Calculated properties

r2SCAN+rVV10 gives rhombohedral Bi2Te2Se(0001) on top of cubic InP(111)B a work of separation of 0.403 J/m², a shortest distance across of 3.23 Å and an interface dipole of -0.425 eV.
r2SCAN+rVV10 gives trigonal SrZn2As2(0001) on top of trigonal Ge2As2Te5(0001) a work of separation of 0.555 J/m², a shortest distance across of 2.79 Å and an interface dipole of 0.251 eV.
r2SCAN+rVV10 gives hexagonal Ta2AlC(0001) on top of tetragonal HgCdTe2(100) [zincblende (110)] a shortest distance across of 2.72 Å and an interface dipole of 0.961 eV.
r2SCAN+rVV10 predicts that cubic YSb(100) on top of cubic K2PdCl6(100) (remark: this method failed a lab check: work of separation) has a work of separation of 0.347 J/m².
r2SCAN meta-GGA predicts that Fe4Pt (R-3m) has a largest atomic moment of 3.05 μB, a magnetisation of 2.23 T, a size of the spin polarisation at Fermi level of 46 % and a lead of parallel spins over the best other order of 134 meV per magnetic atom.
r2SCAN+rVV10 gives TiSi2(010) [Fddd] on top of cubic InAs(110) a shortest distance across of 2.47 Å and an interface dipole of 0.146 eV.
dielectric-dependent PBE0 predicts that a-Hf0.7Sc0.3O1.85 deposited on GaN (remark: a learned potential made the glass) has a computed insulator gap of 6.21 eV.
r2SCAN+rVV10 with HSE06 band edges predicts that orthorhombic Li2PdO2(001) covered by hexagonal BaNiO3(10-10) has a valence offset (film less substrate) of -1.67 eV and a conduction offset (film less substrate) of -1.72 eV.
r2SCAN+rVV10 with HSE06 band edges gives P63/mmc BaNiO3(11-20) on Fmmm Cs2P3(001) a valence offset (film less substrate) of -2.67 eV and a conduction offset (film less substrate) of -0.861 eV.
r2SCAN+rVV10 gives hexagonal MoS2(0001) on top of rhombohedral CaPdF6(01-12) a work of separation of 0.197 J/m², a shortest distance across of 2.73 Å and an interface dipole of -0.656 eV.
r2SCAN+rVV10 gives rhombohedral Bi2Se3(0001) on top of orthorhombic CuSbS2(001) a work of separation of 0.371 J/m², a shortest distance across of 3.31 Å and an interface dipole of 0.651 eV.
r2SCAN+rVV10 predicts that hexagonal CdSe(11-20) on top of monoclinic YTaO4(010) has a work of separation of 0.543 J/m², a shortest distance across of 2.35 Å and an interface dipole of 0.201 eV.